DFT results

Task: estimate the r2SCAN result for an O atom (of a hydroxyl; neighbours Zn at 2.01 Å (which has 4 O), In at 2.26 Å (6 O), In at 2.29 Å (3 O); H at 0.972 Å; 0.97 Å from the defect) at interstitial H (charge -1; as a hydroxyl; nearest metals Zn at 2.4 Å, Ga at 2.6 Å, In at 2.6 Å, In at 2.7 Å and Ga at 2.9 Å) in low-density amorphous structure of InGaZnO4 at 5.24 grams per cubic centimetre (remark: such values missed their lab check; a learned potential made the glass; metals trap two of the electrons, and in HSE06 such forms are almost never as stable as charge +1).
Answer: ¹⁷O quadrupolar coupling constant C_Q -6.15 MHz and electric-field-gradient (EFG) asymmetry η 0.43

Task: estimate the LAK on r2SCAN geometries result for an O atom (bonded to 1 Ga and 2 Zn; 3.89 Å from the defect) at an O vacancy holding one H (charge +1; as H on metal; the missing O was bonded to 2 Ga and 1 Zn; nearest metals Ga at 1.7 Å, Zn at 2.9 Å, Ga at 3.0 Å, Zn at 3.4 Å and Zn at 3.4 Å) in amorphous Ga-Zn oxide (Ga:Zn = 1:2) (remark: such values missed their lab check; a learned potential made the glass).
Answer: ¹⁷O quadrupolar coupling constant C_Q 4.77 MHz